Simulation summary

We ran r2SCAN on an ultrathin sheet of ordered Hf0.8Zr0.2Se2 (+2.4% biaxial strain in its plane) and found that its ionization potential is 6.17 eV.